* scheelite LuNbO4, +1% biaxial strain in the (001) plane: PET-MAD-S 1.6 (machine-learned potential) volume 12.0 Å³/atom
* TiAsSe (C2/m): r2SCAN meta-GGA volume 18.0 Å³/atom
* SrMgZn2Ge2 (P-3m1): SOGGA volume 19.9 Å³/atom
* MgZr2Ga (P4/mmm): MS2 volume 19.7 Å³/atom
* SrNi2Si2N (Fmmm): DFT (PBEsol) volume 14.3 Å³/atom
* CuInGe (F-43m): optB88-vdW volume 21.4 Å³/atom
* Ta2W4Mo (R-3m), +0.8% uniaxial strain along [0001]: HSE06 hybrid DFT volume 16.3 Å³/atom
* ZrTiSnSe6 (P3m1): rVV10 volume 25.3 Å³/atom